DFT-PBEsol run on Ga₇LaZn₅ [No. 5], neutral zinc monovacancy (V_{Zn}) (next to 6 Ga and 4 Zn), 26-atom host supercell finished: mean density of states in a window of roughly ±0.4 eV centred on EF = 0.357 states/eV per atom
DFT-PBEsol run on AlCaGaZn₂, film, in (100) orientation,, ~10 Å thick ({100} of the parent tetragonal lattice), outermost Al replaced by In finished: workfunction = 4.05 eV
r2SCAN0 run on Ca₄F₅H₃ [No. 215] finished: median energy of optical transitions = 13.08 eV
SevenNet-l3i5 (machine-learned potential) run on KNO₂ [No. 14], (010) facet, film thickness 14.3 Å finished: E_surf = 0.24 J/m²
HISS run on Se₂Te [No. 166], 2D slab, N = 2 layers finished: calculated Eg^dir = 1.341 eV
MACE-MPA-0 (machine-learned potential) run on AgLa₂Sc [No. 99], neutral scandium-on-silver antisite defect (Sc_{Ag}), 32-atom cell, μi = μi(pure element) finished: E_form = 0.87 eV
DFT-HSE06 run on Hf₂LaPd₉ [No. 123], platinum on the palladium site (Pt_{Pd}) (site 1 of 4), substituted fraction x = 1/18 finished: mean density of states in a window of roughly ±0.4 eV centred on EF = 0.107 states/eV per atom
mBJ run on KO3I [P21/m] finished: calculated bandgap = 3.80 eV; vs experiment: KO3I (P1): optical gap 4.02 eV (single crystal, 298 K, optical absorption edge)
DFT-PBEsol run on Cs2UBr6 [Fm-3m], (111) surface, 12.7 Å film (remark: doubtful: the cells may be in different spin or electronic states, so their differences needn't come from the stated change) finished: E_surf = 0.03 J/m²
r2SCAN+D3(BJ) run on ordered W₀.₇₅Mo₀.₂₅S₀.₅Se₁.₅ [No. 8], niobium on the tungsten site (Nb_{W}) (next to 6 Se), substituted fraction x = 1/6 finished: lattice parameter a = 6.565 Å, cell parameter along the b axis = 25.68 Å, unit-cell edge length c = 3.286 Å, avg. dopant–NN distance (6 neighbors) = 2.552 Å, per-atom volume change ΔV/V0 = 0.455 %
SevenNet-0 (machine-learned potential) run on Al₂CuRu₃ [No. 164] finished: Hill shear modulus = 51.73 GPa, E_Hill = 142.1 GPa, single-crystal elastic constant C11 = 270.5 GPa, single-crystal elastic constant C12 = 158.8 GPa, single-crystal elastic constant C13 = 138.9 GPa, single-crystal elastic constant C33 = 270.5 GPa
DFT-r2SCAN run on Cu₃Sn [No. 139], gold on the copper site (Au_{Cu}) (site 2 of 2), substituted fraction x = 1/24 finished: mean density of states in a window of roughly ±0.4 eV centred on EF = 0.260 states/eV per atom